DFT results

Compound	Case	Theory	Remark	Result
amorphous In-Ga-Zn-O (In:Ga:Zn = 2:1:2)	O atom (bonded to 1 Ga and 3 Zn at 1.80 to 2.06 Å), quenched sample no. 1, free of defects	r2SCAN with semicore states	such values missed their lab check; a learned potential made the glass; the sign means little, as η is near 1	¹⁷O C_Q 2.66 MHz
amorphous In-Ga-Zn-O (In:Ga:Zn = 1:3:2)	O atom (bonded to 1 In, 1 Ga and 1 Zn at 1.82 to 2.03 Å), quenched sample no. 1, free of defects	r2SCAN with semicore states	such values missed their lab check; a learned potential made the glass	¹⁷O C_Q 5.43 MHz
InGaZnO4 (amorphous, low density, 4.75 g/cm³)	O atom (bonded to 2 In and 1 Ga at 1.81 to 2.31 Å), quenched sample no. 6, free of defects	LAK on r2SCAN geometries	such values missed their lab check; a learned potential made the glass	¹⁷O C_Q -4.09 MHz
amorphous In-Ga-Zn-O (In:Ga:Zn = 2:1:1)	O atom (bonded to 3 In and 1 Zn at 2.00 to 2.40 Å), quenched sample no. 1, free of defects	LAK on r2SCAN geometries	such values missed their lab check; a learned potential made the glass	¹⁷O C_Q 3.62 MHz
amorphous-phase Ga2O3	O atom (neighbours Ga at 1.87 Å (which has 3 O), Ga at 1.87 Å (4 O), Ga at 1.94 Å (5 O); 2.42 Å from the defect) at an O vacancy (charge 0; the missing O was bonded to 3 Ga; nearest metals Ga at 1.3 Å, Ga at 1.7 Å, Ga at 3.0 Å, Ga at 3.2 Å and Ga at 3.3 Å)	LAK on r2SCAN geometries	such values missed their lab check; a learned potential made the glass; includes a lasting rearrangement of the glass	¹⁷O C_Q 5.54 MHz; quadrupolar asymmetry parameter η_Q 0.29
a-InGaO (In:Ga = 1:1)	O atom (bonded to 2 In and 2 Ga; 3.84 Å from the defect) at interstitial H (charge -1; as a hydroxyl; nearest metals Ga at 2.4 Å, Ga at 2.5 Å, Ga at 2.5 Å, Ga at 2.8 Å and In at 2.9 Å)	HSE06 on r2SCAN geometries	such values missed their lab check; a learned potential made the glass; it may ionize in a larger cell; metals trap two of the electrons, and in HSE06 such forms are almost never as stable as charge +1; includes a lasting rearrangement of the glass; the sign means little, as η is near 1	¹⁷O C_Q 3.14 MHz
a-InZnO (In:Zn = 1:3)	O atom (bonded to 2 In and 2 Zn at 1.99 to 2.18 Å) (the lower in coupling of 2 such), quenched sample no. 3, free of defects	LAK on r2SCAN geometries	such values missed their lab check; a learned potential made the glass	¹⁷O C_Q -1.78 MHz
a-GaZnO (Ga:Zn = 1:2)	O atom (bonded to 3 Zn; 3.21 Å from the defect) at an O vacancy holding two H (charge 0; as two H on metals; the missing O was bonded to 1 Ga and 3 Zn; nearest metals Zn at 1.6 Å, Ga at 1.9 Å, Zn at 1.9 Å, Zn at 3.0 Å and Zn at 3.2 Å)	HSE06 on r2SCAN geometries	such values missed their lab check; a learned potential made the glass	¹⁷O C_Q 2.31 MHz